First-principles data

compound & theory & remark & result \\
\hline
I4/mmm TiAl3(112) on P63/mmc Ti2AlN(0001) & r2SCAN+rVV10 & - & work of separation 4.12 J/m²; shortest distance across 2.58 Å; contact potential -0.58 eV \\
Ru(0001) on CaMoO4(001) (scheelite structure) & r2SCAN+rVV10 & this method failed a lab check: a work of adhesion's change between two substrates & work of separation 1.13 J/m²; work of adhesion (at most twice the metal's surface energy) 1.13 J/m²; contact angle 131 degrees \\
F-43m AlP(100) on P4/nmm SnO(001) & r2SCAN+rVV10 & - & work of separation 0.76 J/m²; shortest distance across 2.83 Å; interface dipole 1.26 eV \\
ZrSi (210) (FeB type)/Mo (110) interface & r2SCAN+rVV10 & - & work of separation 4.09 J/m²; work of adhesion (at most twice the metal's surface energy) 4.09 J/m²; contact angle 78 degrees; spacing 1.95 Å \\
RbLaSe2 (0001) [R-3m] on top of SnO (001) [P4/nmm] & r2SCAN+rVV10 & - & work of separation 0.16 J/m²; shortest distance across 3.92 Å; interface dipole -1.58 eV \\
FeP2 (101) [Pnnm] on top of CoAsS (010) [Pca21] & r2SCAN+rVV10 & - & work of separation 2.78 J/m²; shortest distance across 2.18 Å; interface dipole -0.18 eV \\
Ni3Sn4 (001) [C2/m] on top of TiO (20-1) [C2/m] & r2SCAN+rVV10 & - & work of separation 2.51 J/m²; shortest distance across 1.99 Å; contact potential 1.58 eV \\
TiSi (110) [Pnma] on top of TeO2 (100) [P41212] & r2SCAN+rVV10 & this method failed a lab check: work of separation & work of separation 3.26 J/m² \\